Computed values

## Mg₄Zn₃ (P6/mmm)
r2SCAN meta-GGA results
cell volume per atom: 18.3 Å³/atom

## MgBeBr₄ (Cmcm)
rev-vdW-DF2 results
cell volume per atom: 25.0 Å³/atom

## CsRhCd₄As₂ (P4/mmm)
r2SCAN meta-GGA results
cell volume per atom: 26.5 Å³/atom

## AuAl₈ (Cmmm)
r2SCAN meta-GGA results
cell volume per atom: 16.9 Å³/atom